Calculated properties

When Zn on Ga's site in wurtzite GaN (P63mc) (in its lowest form at each charge) is calculated with r2SCAN (remark: not checked against measurements), the P_min (q = 0), lowest principal value of the elastic dipole tensor Pij (P > 0 for expansion) is -2.3 eV, the middle principal value of the elastic dipole tensor Pij at q = 0 (positive = expands the crystal) is 3.2 eV and the P1 in the 0 charge state (elastic dipole principal values ordered P1 ≥ P2 ≥ P3, positive for dilatation of the crystal) is 3.6 eV. We ran HSEsol on a vacancy of Zn in wurtzite ZnO (P63mc) (in its lowest form at each charge) (remark: not checked against measurements) and found that its P_min (q = 0), lowest principal value of the elastic dipole tensor Pij (P > 0 for expansion) is 2.4 eV, its middle principal value of the elastic dipole tensor Pij at q = 0 (positive = expands the crystal) is 3.4 eV and its P1 in the 0 charge state (elastic dipole principal values ordered P1 ≥ P2 ≥ P3, positive for dilatation of the crystal) is 3.4 eV. We ran r2SCAN on vanadium at an interstitial site in cubic diamond (C) (most stable configuration on the diffusion path) (remark: a rival form or path lies close; this method missed its lab check) and found that its P_min (q = 0), lowest principal value of the elastic dipole tensor Pij (P > 0 for expansion) is 20.2 eV, its middle principal value of the elastic dipole tensor Pij at q = 0 (positive = expands the crystal) is 45.8 eV and its P1 in the 0 charge state (elastic dipole principal values ordered P1 ≥ P2 ≥ P3, positive for dilatation of the crystal) is 95.3 eV. When Fe on Mo's site in α-MoSi2 (I4/mmm) is calculated with PBEsol (remark: not checked against measurements), the lowest principal value of the force dipole tensor (positive when it dilates the crystal) is -7.5 eV, the median of the three elastic dipole tensor eigenvalues (positive when the crystal tends to expand) is -4.8 eV and the maximum eigenvalue of the elastic dipole tensor Pij (positive = expansive) is -4.8 eV. When the vacancy–fluorine complex (VO–FO) in α-quartz O2Si (P3_221, no. 154) (lowest-energy structure taken separately for each charge) is calculated with DD-r2SCAN (remark: not checked against measurements), the minimum principal component of the elastic dipole tensor, charge state -1, Fermi level at the valence band maximum (positive for expansion) is -10.4 eV, the elastic dipole P_mid (intermediate eigenvalue, positive for outward expansion of the crystal), charge -1, EF = VBM is -2.8 eV and the largest principal value of the elastic dipole tensor in charge state -1 with the Fermi level at the VBM (positive for lattice expansion) is 4.0 eV. When phosphorus at an interstitial site (P_i) in 4H-CSi (P6_3mc, no. 186) (most stable configuration on the diffusion path) is calculated with PBEsol (remark: a rival form or path lies close; not checked against measurements), the minimum principal component of the elastic dipole tensor, charge state -1, Fermi level at the valence band maximum (positive for expansion) is 23.7 eV, the elastic dipole P_mid (intermediate eigenvalue, positive for outward expansion of the crystal), charge -1, EF = VBM is 32.0 eV and the largest principal value of the elastic dipole tensor in charge state -1 with the Fermi level at the VBM (positive for lattice expansion) is 37.1 eV. When rhodium incorporated on the aluminum sublattice (RhAl) in L12 Al3Sc is calculated with PBEsol (remark: not checked against measurements), the lowest principal value of the force dipole tensor (positive when it dilates the crystal) is -3.5 eV, the median of the three elastic dipole tensor eigenvalues (positive when the crystal tends to expand) is -0.9 eV and the maximum eigenvalue of the elastic dipole tensor Pij (positive = expansive) is -0.9 eV. We ran r2SCAN on fluorine at an interstitial site (F_i) in rutile O2Sn (most stable configuration on the diffusion path) (remark: not checked against measurements) and found that its minimum principal component of the elastic dipole tensor, charge state -1, Fermi level at the valence band maximum (positive for expansion) is 1.2 eV, its elastic dipole P_mid (intermediate eigenvalue, positive for outward expansion of the crystal), charge -1, EF = VBM is 2.7 eV and its largest principal value of the elastic dipole tensor in charge state -1 with the Fermi level at the VBM (positive for lattice expansion) is 5.0 eV. When the hydrogen–titanium complex (H_i–Ti_Al) in AlN (lowest-energy structure taken separately for each charge) is calculated with r2SCAN (remark: the pair may not be bound; not checked against measurements), the minimum principal component of the elastic dipole tensor, charge state +2, Fermi level at the valence band maximum (positive for expansion) is -0.2 eV, the elastic dipole P_mid (intermediate eigenvalue, positive for outward expansion of the crystal), charge +2, EF = VBM is 4.3 eV and the largest principal value of the elastic dipole tensor in charge state +2 with the Fermi level at the VBM (positive for lattice expansion) is 18.6 eV. We ran DD-r2SCAN on the oxygen–titanium complex (O_i–Ti_Hf) in baddeleyite-type HfO2 (lowest-energy structure taken separately for each charge) (remark: not checked against measurements) and found that its minimum principal component of the elastic dipole tensor, charge state -2, Fermi level at the valence band maximum (positive for expansion) is -9.9 eV, its elastic dipole P_mid (intermediate eigenvalue, positive for outward expansion of the crystal), charge -2, EF = VBM is -6.7 eV and its largest principal value of the elastic dipole tensor in charge state -2 with the Fermi level at the VBM (positive for lattice expansion) is 4.7 eV. We ran HSE06 on Y on Hf's site in HfZrO4 (Pc) (an ordered alloy, in its lowest form at each charge) (remark: not checked against measurements) and found that its minimum principal component of the elastic dipole tensor, charge state -1, Fermi level at the valence band maximum (positive for expansion) is 6.5 eV, its elastic dipole P_mid (intermediate eigenvalue, positive for outward expansion of the crystal), charge -1, EF = VBM is 10.0 eV and its largest principal value of the elastic dipole tensor in charge state -1 with the Fermi level at the VBM (positive for lattice expansion) is 13.2 eV. We ran r2SCAN on the hydrogen–hydrogen complex (H_i–H_i) in monoclinic O2Zr (lowest-energy structure taken separately for each charge) (remark: the pair may not be bound; not checked against measurements) and found that its minimum principal component of the elastic dipole tensor, charge state +2, Fermi level at the valence band maximum (positive for expansion) is -4.5 eV, its elastic dipole P_mid (intermediate eigenvalue, positive for outward expansion of the crystal), charge +2, EF = VBM is 0.8 eV and its largest principal value of the elastic dipole tensor in charge state +2 with the Fermi level at the VBM (positive for lattice expansion) is 11.1 eV. We ran r2SCAN on Re on In's site in bixbyite In2O3 (Ia-3) (in its lowest form at each charge) (remark: the supercell may bias an open shell's anisotropy; not checked against measurements) and found that its minimum principal component of the elastic dipole tensor, charge state +3, Fermi level at the valence band maximum (positive for expansion) is 0.7 eV, its elastic dipole P_mid (intermediate eigenvalue, positive for outward expansion of the crystal), charge +3, EF = VBM is 2.1 eV and its largest principal value of the elastic dipole tensor in charge state +3 with the Fermi level at the VBM (positive for lattice expansion) is 3.1 eV. When a platinum-vacancy complex (VAl–PtAl) in Al (most stable configuration on the diffusion path) is calculated with r2SCAN (remark: the same calculation in PBEsol missed its lab check), the lowest principal value of the force dipole tensor (positive when it dilates the crystal) is -7.1 eV, the median of the three elastic dipole tensor eigenvalues (positive when the crystal tends to expand) is -4.7 eV and the maximum eigenvalue of the elastic dipole tensor Pij (positive = expansive) is -4.3 eV. We ran HSE06 on boron at an interstitial site (B_i) in β-Ga2O3 (C2/m, no. 12) (most stable configuration on the diffusion path) (remark: a rival form or path lies close; not checked against measurements) and found that its minimum principal component of the elastic dipole tensor, charge state +3, Fermi level at the valence band maximum (positive for expansion) is 3.7 eV, its elastic dipole P_mid (intermediate eigenvalue, positive for outward expansion of the crystal), charge +3, EF = VBM is 13.6 eV and its largest principal value of the elastic dipole tensor in charge state +3 with the Fermi level at the VBM (positive for lattice expansion) is 15.6 eV. We ran PBEsol on vanadium incorporated on the aluminum sublattice in θ-Al2Cu (I4/mcm, no. 140) (remark: not checked against measurements) and found that its lowest principal value of the force dipole tensor (positive when it dilates the crystal) is -3.8 eV, its median of the three elastic dipole tensor eigenvalues (positive when the crystal tends to expand) is -2.5 eV and its maximum eigenvalue of the elastic dipole tensor Pij (positive = expansive) is -1.9 eV. When the silicon–lithium complex (SiGa–LiZn) in monoclinic GaInO4Zn (P2/m, no. 10) (ordered cations, ground-state configuration in each charge state) is calculated with HSE06 (remark: not checked against measurements), the P_min (q = 0), lowest principal value of the elastic dipole tensor Pij (P > 0 for expansion) is -9.2 eV, the middle principal value of the elastic dipole tensor Pij at q = 0 (positive = expands the crystal) is -5.3 eV and the P1 in the 0 charge state (elastic dipole principal values ordered P1 ≥ P2 ≥ P3, positive for dilatation of the crystal) is -2.8 eV. When a vacancy of La next to a vacancy of O in hexagonal La2O3 (P-3m1) (in its lowest form at each charge) is calculated with r2SCAN (remark: the pair may not be bound; not checked against measurements), the minimum principal component of the elastic dipole tensor, charge state -3, Fermi level at the valence band maximum (positive for expansion) is 6.7 eV, the elastic dipole P_mid (intermediate eigenvalue, positive for outward expansion of the crystal), charge -3, EF = VBM is 16.5 eV and the largest principal value of the elastic dipole tensor in charge state -3 with the Fermi level at the VBM (positive for lattice expansion) is 18.6 eV. When the vacancy–fluorine complex (VO–FO) in zircon-type HfO4Si (lowest-energy structure taken separately for each charge) is calculated with HSE06 (remark: not checked against measurements), the minimum principal component of the elastic dipole tensor, charge state -1, Fermi level at the valence band maximum (positive for expansion) is -3.0 eV, the elastic dipole P_mid (intermediate eigenvalue, positive for outward expansion of the crystal), charge -1, EF = VBM is -1.1 eV and the largest principal value of the elastic dipole tensor in charge state -1 with the Fermi level at the VBM (positive for lattice expansion) is 3.3 eV. We ran DD-r2SCAN on Li on Al's site in α-Al2O3 (R-3c) (in its lowest form at each charge) (remark: not checked against measurements) and found that its minimum principal component of the elastic dipole tensor, charge state -2, Fermi level at the valence band maximum (positive for expansion) is -3.4 eV, its elastic dipole P_mid (intermediate eigenvalue, positive for outward expansion of the crystal), charge -2, EF = VBM is 13.3 eV and its largest principal value of the elastic dipole tensor in charge state -2 with the Fermi level at the VBM (positive for lattice expansion) is 13.3 eV. We ran RPBE on fluorine at an interstitial site (F_i) in α-Co (most stable configuration on the diffusion path) (remark: a rival form or path lies close; this method missed its lab check) and found that its lowest principal value of the force dipole tensor (positive when it dilates the crystal) is 19.1 eV, its median of the three elastic dipole tensor eigenvalues (positive when the crystal tends to expand) is 19.1 eV and its maximum eigenvalue of the elastic dipole tensor Pij (positive = expansive) is 23.2 eV. When the oxygen–silicon complex (O_i–Si_N) in beta-N4Si3 (lowest-energy structure taken separately for each charge) is calculated with DD-r2SCAN (remark: not checked against measurements), the minimum principal component of the elastic dipole tensor, charge state -1, Fermi level at the valence band maximum (positive for expansion) is 21.2 eV, the elastic dipole P_mid (intermediate eigenvalue, positive for outward expansion of the crystal), charge -1, EF = VBM is 24.4 eV and the largest principal value of the elastic dipole tensor in charge state -1 with the Fermi level at the VBM (positive for lattice expansion) is 36.1 eV. When a platinum-vacancy complex (VAu–PtAu) in Au (most stable configuration on the diffusion path) is calculated with RPBE (remark: a rival form or path lies close; the same calculation in PBEsol missed its lab check), the lowest principal value of the force dipole tensor (positive when it dilates the crystal) is -8.5 eV, the median of the three elastic dipole tensor eigenvalues (positive when the crystal tends to expand) is -8.2 eV and the maximum eigenvalue of the elastic dipole tensor Pij (positive = expansive) is -8.2 eV. We ran DD-r2SCAN on the hydrogen–silicon complex (H_i–Si_In) in CuAu-I ordered As2GaIn (chemically ordered alloy, most stable configuration at every charge state) (remark: the pair may not be bound; not checked against measurements) and found that its minimum principal component of the elastic dipole tensor, charge state +2, Fermi level at the valence band maximum (positive for expansion) is -3.9 eV, its elastic dipole P_mid (intermediate eigenvalue, positive for outward expansion of the crystal), charge +2, EF = VBM is 1.6 eV and its largest principal value of the elastic dipole tensor in charge state +2 with the Fermi level at the VBM (positive for lattice expansion) is 6.0 eV.